Simulation summary

At the r2SCAN meta-GGA level, tetragonal intermetallic Y<sub>2</sub>PtCu<sub>3</sub>Ga<sub>4</sub> in P-4m2, #115 shows a density of states at the Fermi level with spin-orbit coupling of 0.45 per eV per atom.
According to r2SCAN meta-GGA, monoclinic intermetallic Au<sub>5</sub>Ga<sub>2</sub>Sn<sub>2</sub> in C2/m, #12 has a density of states at the Fermi level with spin-orbit coupling of 0.40 per eV per atom.
At the r²SCAN+rVV10 level, rhombohedral intermetallic La<sub>3</sub>FeBi in R3m, #160 shows a density of states at the Fermi level with spin-orbit coupling of 0.80 per eV per atom.
According to r²SCAN+rVV10, cubic YSc<sub>6</sub>Te<sub>8</sub> (yttrium scandium telluride) in Fm-3m, #225 has a density of states at the Fermi level with spin-orbit coupling of 0.54 per eV per atom.
According to r2SCAN meta-GGA, V12Pt3Ga in Pmmm has a density of states at the Fermi level with spin-orbit coupling of 0.95 per eV per atom.
At the r²SCAN+rVV10 level, monoclinic MnPtTe<sub>4</sub> (manganese platinum telluride) in C2/m, #12 shows a density of states at the Fermi level with spin-orbit coupling of 0.33 per eV per atom.
According to r2SCAN meta-GGA, monoclinic intermetallic Cu<sub>2</sub>Au<sub>2</sub>Zn<sub>7</sub> in C2/m, #12 has a density of states at the Fermi level with spin-orbit coupling of 0.20 per eV per atom.
According to r²SCAN+U, rhombohedral K<sub>2</sub>Cu<sub>2</sub>IrO<sub>6</sub> (potassium copper iridium oxide) in R-3m, #166 has a density of states at the Fermi level with spin-orbit coupling of 0.49 per eV per atom.
At the r2SCAN meta-GGA level, tetragonal intermetallic ScTiIr<sub>2</sub> in P4/mmm, #123 shows a density of states at the Fermi level with spin-orbit coupling of 0.49 per eV per atom and a cohesive energy with SOC of 6.37 eV/atom.
At the r2SCAN meta-GGA level, orthorhombic intermetallic VWIrPt in Pmmm, #47 shows a density of states at the Fermi level with spin-orbit coupling of 0.51 per eV per atom and a cohesive energy with SOC of 6.37 eV/atom.
At the r2SCAN meta-GGA level, Nd2Re3Si5 in P4/mnc shows a density of states at the Fermi level with spin-orbit coupling of 0.36 per eV per atom.
According to r2SCAN meta-GGA, tetragonal LaIr<sub>2</sub>Zn<sub>2</sub>B (lanthanum iridium zinc boride) in P4/mmm, #123 has a density of states at the Fermi level with spin-orbit coupling of 0.19 per eV per atom and a cohesive energy with SOC of 4.91 eV/atom.